DFT results

hydroxylated monoclinic (-111) HfO2 with surface densities of 2.3 × 10¹⁴ cm⁻² terminal OH, 2.3 × 10¹⁴ cm⁻² bridging OH and 2.3 × 10¹⁴ cm⁻² H2O, surface Hf atom (bonded to 6 O, and to F of the adsorbate; 2.0 Å below the adsorbate-free surface's top heavy atom; one of 2 alike) beside intact adsorbed MoF6, 0.76 nm⁻² coverage by r²SCAN+rVV10 (remark: a bond of the surface opens) → shortest Hf–O bond length 1.98 Å, d_max(Hf–O) 2.33 Å, length of the Hf-F bond to the adsorbed species 2.09 Å